Computed values

At the rev-vdW-DF2 level, a sheet of HfPtS4 (P2/m) (2 layers) (remark: doubtful: the cells may differ in a second way, such as a distortion that only some of them made, so their differences needn't come from the stated change) shows a mean distance to the nearest neighbour of 2.434 Å, a height between the outermost atoms of 8.749 Å and a mean spacing of the layers of 5.668 Å.

According to DFT-PBE, the (100) surface plane of Al2InP3 (Cmc2_1) (film thickness 12.0 Å) has a mean distance to the nearest neighbour of 2.384 Å, a distance between the film's outermost nuclei of 10.54 Å and a shortest distance between two atoms of 2.311 Å.

At the DFT-PBEsol level, a (110) thin film of AlCu (thickness ~8 Å, In replacing the outermost Al atoms) shows a mean distance to the nearest neighbour of 2.559 Å, a height between the outermost atoms of 7.094 Å and a distance from a replaced site to the nearest atom of the rest of the film of 2.696 Å.

At the DFT-PBEsol level, the (001) surface plane of Ga4Ni3 (C2/m) (film thickness 4.6 Å) shows a mean distance to the nearest neighbour of 2.373 Å, a distance between the film's outermost nuclei of 2.789 Å and a shortest distance between two atoms of 2.354 Å.

At the DFT-PBEsol level, the (001) surface of rock-salt ScSe (Fm-3m) (8.1 Å film) shows a mean distance to the nearest neighbour of 2.609 Å, a distance between the film's outermost nuclei of 5.794 Å and a shortest distance between two atoms of 2.502 Å.

At the DFT-PBE level, the (100) surface plane of AuZr2 (I4/mmm) (film thickness 8.3 Å) shows a mean distance to the nearest neighbour of 2.940 Å, a distance between the film's outermost nuclei of 6.371 Å and a shortest distance between two atoms of 2.896 Å.

According to DFT-PBEsol, the (100) surface plane of Mo2Nb2W (C2/m) (film thickness 6.5 Å) has a mean distance to the nearest neighbour of 2.634 Å, a distance between the film's outermost nuclei of 4.922 Å and a shortest distance between two atoms of 2.621 Å.

According to DFT-PBEsol, the (100) surface plane of ordered Ta0.5Nb0.5C (C2/m) (film thickness 11.0 Å) has a mean distance to the nearest neighbour of 2.164 Å, a distance between the film's outermost nuclei of 9.478 Å and a shortest distance between two atoms of 2.070 Å.

At the DFT-PBE level, the (11-20) surface of KBiS2 (R-3m) (6.2 Å film) shows a mean distance to the nearest neighbour of 2.883 Å, a distance between the film's outermost nuclei of 4.582 Å and a shortest distance between two atoms of 2.724 Å.

At the DFT-PBE level, the (110) surface plane of NiPdSi (F-43m) (film thickness 3.9 Å) shows a mean distance to the nearest neighbour of 2.350 Å, a distance between the film's outermost nuclei of 2.067 Å and a shortest distance between two atoms of 2.322 Å.

At the DFT-PBE level, the (111) surface plane of cuprite (Cu2O) (film thickness 12.4 Å) shows a mean distance to the nearest neighbour of 1.859 Å, a distance between the film's outermost nuclei of 11.30 Å and a shortest distance between two atoms of 1.833 Å.

At the DFT-PBEsol level, the (11-20) surface plane of N2NbV (P3m1) (film thickness 7.7 Å) shows a mean distance to the nearest neighbour of 1.893 Å, a distance between the film's outermost nuclei of 6.427 Å and a shortest distance between two atoms of 1.820 Å.

At the DFT-PBEsol level, the (001) surface of Au3Ag2 (Immm) (21.5 Å film) shows a mean distance to the nearest neighbour of 2.833 Å, a distance between the film's outermost nuclei of 19.97 Å and a shortest distance between two atoms of 2.799 Å.

At the DFT-PBE level, the (11-20) surface of MoSiC2 (P63mc) (7.8 Å film) shows a mean distance to the nearest neighbour of 1.894 Å, a distance between the film's outermost nuclei of 6.562 Å and a shortest distance between two atoms of 1.799 Å.

At the DFT-PBEsol level, the (001) surface plane of trirutile MgO6Ta2 (film thickness 9.2 Å) shows a mean distance to the nearest neighbour of 1.888 Å, a distance between the film's outermost nuclei of 8.425 Å and a shortest distance between two atoms of 1.851 Å.

According to DFT-PBEsol, the (100) surface of HfZrTi2N4 (I4/mmm) (6.6 Å film) has a mean distance to the nearest neighbour of 2.118 Å, a distance between the film's outermost nuclei of 4.591 Å and a shortest distance between two atoms of 1.993 Å.

At the DFT-PBEsol level, the (10-10) surface of NiAs-type ZrTe (P63/mmc) (12.8 Å film) shows a mean distance to the nearest neighbour of 2.835 Å, a distance between the film's outermost nuclei of 11.95 Å and a shortest distance between two atoms of 2.743 Å.

At the DFT-PBE level, the (0001) surface plane of hexagonal close-packed Li (film thickness 12.7 Å) shows a mean distance to the nearest neighbour of 2.990 Å, a distance between the film's outermost nuclei of 9.803 Å and a shortest distance between two atoms of 2.979 Å.

At the PBE+D3(BJ) level, a 2D slab of CdI2-type Se2Sn (1 layer thick) shows a mean distance to the nearest neighbour of 2.727 Å, a height between the outermost atoms of 3.204 Å and a lattice constant a of 3.822 Å.

According to DFT-PBE, the (10-10) surface plane of AuLiSn (P6_3/mmc) (film thickness 8.2 Å) has a mean distance to the nearest neighbour of 2.830 Å, a distance between the film's outermost nuclei of 6.931 Å and a shortest distance between two atoms of 2.706 Å.

According to DFT-PBEsol, the (010) surface of CuSe2 (Pnnm) (12.2 Å film) has a mean distance to the nearest neighbour of 2.412 Å, a distance between the film's outermost nuclei of 10.78 Å and a shortest distance between two atoms of 2.371 Å.

At the r²SCAN+D3(BJ) level, a 2D slab of alpha-BrNZr (2L) shows a mean distance to the nearest neighbour of 2.347 Å, a height between the outermost atoms of 14.67 Å and a mean spacing of the layers of 8.716 Å.

At the DFT-PBE level, the (10-10) surface plane of NZr (P6_3/mmc) (film thickness 8.3 Å) shows a mean distance to the nearest neighbour of 2.244 Å, a distance between the film's outermost nuclei of 6.920 Å and a shortest distance between two atoms of 2.207 Å.

According to DFT-PBEsol, a (110) thin film of O2Ti (thickness ~12 Å, Se replacing the outermost O atoms) has a mean distance to the nearest neighbour of 1.957 Å, a height between the outermost atoms of 12.49 Å and a distance from a replaced site to the nearest atom of the rest of the film of 2.445 Å.